{"compound": "amorphous HfO2 with 6.7 OH per nm²", "system": "surface Hf atom (bonded to 6 O, and to S of the adsorbate; 3.3 Å below the adsorbate-free surface's top heavy atom) beside intact adsorbed HexSH, coverage 0.84 per nm²", "method": "r2SCAN ΔSCF on r2SCAN+rVV10 geometries", "remark": "its lab check passed, but had no case like this; one small patch, and a learned potential made the glass; its calibration, in a metal, may not carry over; less sure for a transition metal in a compound", "Hf 4f7/2 XPS binding energy referred to the vacuum level of the surface before adsorption and calibrated to a single measured peak [eV]": 20.71}